Calculated properties

the aqueous conversion of [Ba(C2H3O2)(H2O)7]⁺ (distorted dodecahedral, singlet, ligand bound by 1 carboxyl O) to [Ba(C2H3O2)(H2O)5]⁺ (pentagonal bipyramidal, singlet, ligand bound by 2 carboxyl O), balanced by liquid water; ligand, in any protonation state: acetate by LC-ωPBE-D3(BJ)/SMD//B3LYP-D4 with no outer waters (remark: not checked against measurements) => standard Gibbs energy change at 25 °C -11.7 kJ/mol